Calculated properties

r2SCAN run on N_O substitutional defect near the SiO2/GaN interface, polar-face model, 1.2 Å into the amorphous SiO2 from interface 2, the N face, (000-1), of GaN against SiO2, at a site bonded to 2 Si (remark: one site in one model; a metastable level in HSE06; includes a wider rearrangement of the stack; not converged with the cell's size; the same calculation in HSE06 missed its lab check) finished: transition level above valence band of GaN (+1/0) = 1.77 eV
TASK run on an N vacancy near the interface of Al2SiO5 on GaN(0001), 1.5 Å into the GaN from interface 1, the Ga face, (0001), of GaN against Al2SiO5, at a site bonded to 4 Ga (remark: one site in one model; a metastable level in HSE06; the same calculation in HSE06 missed its lab check) finished: transition level above valence band of GaN (0/-1) = 2.28 eV
HISS run on an N vacancy with added F near the interface of Si3N4 on the polar faces of GaN, 1.4 Å into the GaN from interface 1, the Ga face, (0001), of GaN against Si3N4 (remark: one site in one model; the same calculation in HSE06 missed its lab check) finished: transition level above valence band of GaN (+2/0) = 3.10 eV
HSE06 run on an N dangling bond (backed by three Ga) with added F near the interface of Al2O3 on GaN(0001), 1.3 Å into the GaN from interface 2, the N face, (000-1), of GaN against Al2O3 (remark: one site in one model; a lower structure may be missing; the passivant doesn't stay bonded at the defect; the defect moves or rebonds away from this site; its depth differs with its charge; this method missed its lab check) finished: transition level above valence band of GaN (-1/-2) = 1.97 eV